{"compound": "amorphous InGaZnO4 of low density (5.53 g/cm³)", "system": "In atom (bonded to 6 O at 2.10 to 2.28 Å), defect-free, quenched sample 3", "method": "r²SCAN with semicore states", "remark": "such values missed their lab check, which had only other elements; a learned potential made the glass", "quadrupole coupling C_Q of ¹¹⁵In [MHz]": 78}